Calculated properties

Formula  Case  Theory  Remark  Result
the aqueous cleavage of the Si-Sb bond of SiF3-SbH2 (a cluster model of antimony-doped silicon) by OH⁻  3 further explicit waters, etchant at 1 mol/L, associative path  r²SCAN-D4/SMD//B3LYP-D4  this method missed its lab check; the change with temperature is unreliable  log10 of the Eyring rate per bond in s⁻¹ (80 °C, 1 mol/L of etchant) 6.5
aqueous etch step in which F⁻ breaks the Si-O bond of Si(OH)3-OH  2 further explicit waters, etchant at 1 mol/L, associative path  ωB97M-V/C-PCM//B3LYP-D4  this method missed its lab check; the change with temperature is unreliable  log10 of the Eyring rate per bond in s⁻¹ (80 °C, 1 mol/L of etchant) 3.2
Ge–H bond-breaking reaction of GeH2(SiH3)–H, a cluster model for SiGe, with NH2O⁻(aq)  3 further explicit waters, etchant at 1 mol/L, associative path  r²SCAN-D4/SMD//B3LYP-D4  this method missed its lab check; the change with temperature is unreliable; ωB97M-V's barriers for Ge and SiGe are far above those from measured etch rates  log10 of the Eyring rate per bond in s⁻¹ (80 °C, 1 mol/L of etchant) -4.9
Si–O bond cleavage in SiF3-OSi(OH)3 (a cluster model of SiO2) by HF in aqueous solution  4 further explicit waters, etchant at 1 mol/L, associative path  ωB97M-V/C-PCM//B3LYP-D4  this method missed its lab check; the change with temperature is unreliable  log10 of the Eyring rate per bond in s⁻¹ (80 °C, 1 mol/L of etchant) 5.8
aqueous cleavage of the Si-O bond of SiF3-OAl(OH)3⁻ (a cluster model of a silicate of Al) by water (helped by H3PO4)  3 further explicit waters, etchant at 1 mol/L, associative path  ωB97M-V/C-PCM//B3LYP-D4  this method missed its lab check; the change with temperature is unreliable; the vibrations don't confirm a saddle; the metal has fewer neighbors than in many solids, so may react far more easily than its film; the metal may hold too few waters; forms with a further bridge, which can be much lower, were left out  log10 of the Eyring rate per bond in s⁻¹ (80 °C, 1 mol/L of etchant) 4.6; log10 of the Eyring rate per bond in s⁻¹ (160 °C, 1 mol/L of etchant) 3.6
Si–Ge bond cleavage in Si(GeH3)(OH)2-GeH3 (a cluster model of SiGe) by HF in aqueous solution  no further explicit waters, etchant at 1 mol/L, direct path with no adduct  LC-ωPBE-D3(BJ)/SMD//B3LYP-D4  this method missed its lab check; the change with temperature is unreliable; ωB97M-V's barriers for Ge and SiGe are far above those from measured etch rates  log10 of the Eyring rate per bond in s⁻¹ (80 °C, 1 mol/L of etchant) -11.7
the aqueous oxidation of the Si-Si bond of SiH(SiH3)2-SiH3 (a cluster model of silicon) by H2O2 with H3O⁺  3 further explicit waters, etchant at 1 mol/L, its parts already together, one-step oxidation  ωB97M-V/C-PCM//B3LYP-D4  this method missed its lab check; the change with temperature is unreliable; another saddle is lower in this method  log10 of the Eyring rate per bond in s⁻¹ (80 °C, 1 mol/L of preassociated etchant) -10.5
the aqueous oxidation of the Si-Si bond of SiHF2-SiH3 (a cluster model of silicon) by H2O2 with F⁻  3 further explicit waters, etchant at 1 mol/L, its parts already together, multistep oxidation  ωB97M-V/C-PCM//B3LYP-D4  this method missed its lab check; the change with temperature is unreliable  log10 of the Eyring rate per bond in s⁻¹ (80 °C, 1 mol/L of preassociated etchant) 4.3
aqueous HF + H3O⁺ attack breaking the Si-O bond of Si(CF3)(OH)2-OSiH3 (cluster model of a low-k dielectric film or a silane monolayer)  3 further explicit waters, etchant at 1 mol/L, its parts already together, associative path  LC-ωPBE-D3(BJ)/SMD//B3LYP-D4  this method missed its lab check; the change with temperature is unreliable  log10 of the Eyring rate per bond in s⁻¹ (80 °C, 1 mol/L of preassociated etchant) 4.7
hydrolysis of the Y-O bond of Y(OH)2(H2O)-OSi(OH)3 under acidic conditions with H3O⁺ in aqueous solution (cluster model of a silicate of Y)  3 further explicit waters, etchant at 1 mol/L, hydrolysis  PBE0-D3(BJ)/SMD//B3LYP-D4  this method missed its lab check; the change with temperature is unreliable; the metal has fewer neighbors than in many solids, so may react far more easily than its film; the metal may hold too few waters; ωB97M-V's barriers on metals are below measured ones; forms with a further bridge, which can be much lower, were left out  log10 of the Eyring rate per bond in s⁻¹ (80 °C, 1 mol/L of etchant) 6.6; log10 of the Eyring rate per bond in s⁻¹ (160 °C, 1 mol/L of etchant) 7.6
the aqueous oxidation of the Ge-Sn bond of GeH2(OH)-SnH3 (a cluster model of GeSn) by H2O2  3 further explicit waters, etchant at 1 mol/L, multistep oxidation  r²SCAN-D4/SMD//B3LYP-D4  this method missed its lab check; the change with temperature is unreliable  log10 of the Eyring rate per bond in s⁻¹ (80 °C, 1 mol/L of etchant) -2.3
Ge–Ge bond scission by HF2⁻ in water for the germanium model cluster Ge(GeH3)(OH)2–GeH3  4 further explicit waters, etchant at 1 mol/L, associative path  PBE0-D3(BJ)/SMD//B3LYP-D4  this method missed its lab check; the change with temperature is unreliable; ωB97M-V's barriers for Ge and SiGe are far above those from measured etch rates  log10 of the Eyring rate per bond in s⁻¹ (80 °C, 1 mol/L of etchant) -5.6
aqueous oxidation of the Si-Si bond of SiH(OH)-SiH2 in the ring SiH(OH)(SiH2)5 (a cluster model of amorphous silicon) by HO2⁻  3 further explicit waters, etchant at 1 mol/L, multistep oxidation  ωB97M-V/C-PCM//B3LYP-D4  this method missed its lab check; the change with temperature is unreliable  log10 of the Eyring rate per bond in s⁻¹ (80 °C, 1 mol/L of etchant) 8.0
the aqueous oxidation of the Ge-Ge bond of Ge(GeH3)(OH)2-GeH3 (a cluster model of germanium) by H2SO5  3 further explicit waters, etchant at 1 mol/L, its parts already together, multistep oxidation  ωB97M-V/C-PCM//B3LYP-D4  this method missed its lab check; the change with temperature is unreliable; probably too high, as this functional overestimates saddles with a long O-O bond; ωB97M-V's barriers for Ge and SiGe are far above those from measured etch rates  log10 of the Eyring rate per bond in s⁻¹ (80 °C, 1 mol/L of preassociated etchant) -4.7; log10 of the Eyring rate per bond in s⁻¹ (130 °C, 1 mol/L of preassociated etchant) -3.7
the aqueous oxidation of the Si-Si bond of SiH3-SiH3 (a cluster model of silicon) by Cl2  3 further explicit waters, etchant at 1 mol/L, one-step oxidation  ωB97M-V/C-PCM//B3LYP-D4  this method missed its lab check; the change with temperature is unreliable  log10 of the Eyring rate per bond in s⁻¹ (80 °C, 1 mol/L of etchant) -3.4
aqueous cleavage of the Si-H bond of Si-H at a corner of a ten-atom cage cut from silicon and capped with H, as on a (111) face (a cluster model of silicon) by F⁻ with NH4⁺  3 further explicit waters, etchant at 1 mol/L, its parts already together, associative path  ωB97M-V/C-PCM//B3LYP-D4  this method missed its lab check; the change with temperature is unreliable  log10 of the Eyring rate per bond in s⁻¹ (80 °C, 1 mol/L of preassociated etchant) -8.9